Calculated properties

With PBEsol, we obtain for orthorhombic Hg2Zn3S2Se3 [Imm2] a ρ of 6.373 g/cm^3, a mean NN distance of 2.452 angstrom, a cell parameter a of 4.009 angstrom, a b-axis lattice constant of 4.030 angstrom, a lattice parameter c of 28.97 angstrom and an average distance from the Hg site to its 4 nearest neighbors of 2.606 angstrom.
Calculations on orthorhombic CeGa [Cmcm] with PBEsol yield a mean Fermi speed of 0.672 10⁵ m/s, a near-E_F spin polarization of 73.09 % and a maximum site-projected spin moment of 0.592 μ_B.